{"formula": "Lu2Ti2O7", "sg": "C2/m", "case": "-1.5% uniaxial strain along [001]", "xc": "DFT-HSE06", "remark": "without LO-TO splitting", "maximum zone-center phonon frequency (no LO-TO splitting) [cm-1]": 876}
{"formula": "Ba2Ca2SiGeSe8", "sg": "Pm", "case": "on the lattice of Ba2Ca2SiGeS8", "xc": "DFT-PBEsol", "remark": "without LO-TO splitting", "maximum zone-center phonon frequency (no LO-TO splitting) [cm-1]": 457}
{"formula": "tetragonal EuZn2GaSi", "sg": "I4mm", "xc": "HISS", "remark": "without LO-TO splitting", "maximum zone-center phonon frequency (no LO-TO splitting) [cm-1]": 339}
{"formula": "tetragonal CsNa2SbO4", "sg": "I-42m", "xc": "DFT-r2SCAN", "remark": "without LO-TO splitting", "maximum zone-center phonon frequency (no LO-TO splitting) [cm-1]": 717}
{"formula": "hexagonal HfPtZn4", "sg": "P6/mmm", "xc": "DFT-PBEsol", "remark": "without LO-TO splitting", "maximum zone-center phonon frequency (no LO-TO splitting) [cm-1]": 230}
{"formula": "cubic TiIr2Ga", "sg": "Fm-3m", "case": "same cell size and shape as MnIr2Ga", "xc": "DFT-r2SCAN", "remark": "without LO-TO splitting", "maximum zone-center phonon frequency (no LO-TO splitting) [cm-1]": 259}
{"formula": "cubic Mo6PtAg", "sg": "Pm-3", "xc": "EAM (force field)", "remark": "without LO-TO splitting", "maximum zone-center phonon frequency (no LO-TO splitting) [cm-1]": 332}
{"formula": "TiMoCAs", "sg": "P63mc", "xc": "PET-MAD-S 1.6 (machine-learned potential)", "remark": "without LO-TO splitting", "maximum zone-center phonon frequency (no LO-TO splitting) [cm-1]": 567}
{"formula": "tetragonal SrCu2Te2", "sg": "I4/mmm", "case": "uniaxial strain ∥ [100]: +2.4%", "xc": "BLYP", "remark": "without LO-TO splitting", "maximum zone-center phonon frequency (no LO-TO splitting) [cm-1]": 123}
{"formula": "monoclinic WSnS2Te2", "sg": "C2", "xc": "DFT-PBEsol", "remark": "without LO-TO splitting", "maximum zone-center phonon frequency (no LO-TO splitting) [cm-1]": 467}
{"formula": "orthorhombic NbIr", "sg": "Cmmm", "xc": "DFT-r2SCAN", "remark": "without LO-TO splitting", "maximum zone-center phonon frequency (no LO-TO splitting) [cm-1]": 215}
{"formula": "KNaBa2Br6", "sg": "R3", "xc": "DFT-r2SCAN", "remark": "without LO-TO splitting", "maximum zone-center phonon frequency (no LO-TO splitting) [cm-1]": 135}
{"formula": "InAl3Te4", "sg": "P63mc", "xc": "r²SCAN+D3(BJ)", "remark": "without LO-TO splitting", "maximum zone-center phonon frequency (no LO-TO splitting) [cm-1]": 437}
{"formula": "rhombohedral ordered MgS0.8Te0.2", "sg": "R3m", "xc": "DFT-PBEsol", "remark": "without LO-TO splitting", "maximum zone-center phonon frequency (no LO-TO splitting) [cm-1]": 394}
{"formula": "orthorhombic YNbO4", "sg": "Cmc21", "xc": "DFT-HSE06", "remark": "without LO-TO splitting", "maximum zone-center phonon frequency (no LO-TO splitting) [cm-1]": 901, "measured": "YNbO4 (M fergusonite (monoclinic), C2/c): highest zone-centre phonon 815 cm⁻¹ (powder, Raman-active modes only, Raman spectroscopy)"}
{"formula": "rhombohedral Pb4SnTe5", "sg": "R-3m", "case": "-2% equibiaxial strain in (0001)", "xc": "DFT-r2SCAN", "remark": "without LO-TO splitting", "maximum zone-center phonon frequency (no LO-TO splitting) [cm-1]": 132}